Calculated properties

tetragonal Nb$_{5}$Mo (P4/mmm), Ti at the Nb position (site 1 of 3), 1 in every 20 substituted / HSE06 (remark: doubtful: it includes the strain energy of another functional's geometry) / substitution energy: 0.29 eV
orthorhombic La$_{2}$Pd$_{3}$ZnSn$_{4}$ (C222), Ag at the Pd position (5-fold site), 1 in every 9 substituted / HSE06 / substitution energy: 1.48 eV
tetragonal K$_{2}$MnCl$_{4}$Br$_{2}$ (I4/mmm), Re at the Mn position, 1 in every 4 substituted / r2SCAN / substitution energy: 1.36 eV
orthorhombic Ca$_{2}$MnNi$_{3}$As$_{4}$ (C222), Bi at the As position (site 1 of 3), 1 in every 12 substituted / PBEsol / substitution energy: 1.70 eV
K2HfNbO6 (No. 225), Cs_{K} defect, site fraction 1/8 / HSE06 / substitution energy: 1.29 eV
chalcopyrite ZnGeP2 (I-42d), Co substituting for Ge, 1 in 8 / r2SCAN / substitution energy: 1.22 eV
monoclinic BaSrGe$_{3}$ (C2/c), Al at the Ge position (site 2 of 3), 1 in every 18 substituted / rev-vdW-DF2 (remark: doubtful: it includes the strain energy of another functional's geometry) / substitution energy: 0.12 eV
trigonal Fe$_{2}$Si$_{3}$ (P$\bar{3}$m1), Ru at the Fe position, 1 in every 18 substituted / PET-OMat-S (machine-learned potential) / substitution energy: 0.30 eV